When BaCaAu₂Al₂ [P3̄m1] is calculated with r2SCAN meta-GGA, the unscreened plasma energy of the conduction electrons is 4.42 eV, the smallest eigenvalue of the unscreened plasma frequency tensor is 1.47 eV, the lowest plasmon frequency is 3.22 eV, the spectral width of the transmission window above the plasmon is 0.00 eV, the negative of the ratio of the real to the imaginary part of the permittivity at 633 nm is 0.57 and the percentage of solar radiation absorbed by an opaque slab is 37 %.
When TiCrMn2 [Fm-3m] is calculated with r2SCAN meta-GGA, the unscreened plasma energy of the conduction electrons is 5.19 eV, the lowest plasmon frequency is 8.83 eV, the negative of the ratio of the real to the imaginary part of the permittivity at 633 nm is 0.34, the percentage of solar radiation absorbed by an opaque slab is 41 %, the luminous transmittance of a 10 nm thick film is 28 % and the mean imaginary part of the interband dielectric function from 800 to 2500 nm is 28.